Calculated properties

the surface step CH3CHC(O)CHCCHCHCH* + O* → CH3CHC(O)CHCCHCHC* + OH* on the (0001) face of ruthenium was studied in rev-vdW-DF2 (remark: this method missed its lab check), where its ΔE‡ from the separately adsorbed reactants equals 1.45 eV.
Within RPBE//rev-vdW-DF2, adsorbed Cl atom on CoAl(110) with mixed Al–Co termination (remark: the same calculation in rev-vdW-DF2 missed its lab check on binding energies) is found to have a harmonic free energy of adsorption at 10 Pa and 200 °C of -2.23 eV, a harmonic free energy of adsorption at 10 Pa and 300 °C of -2.02 eV and a harmonic free energy of adsorption at 10 Pa and 400 °C of -1.81 eV.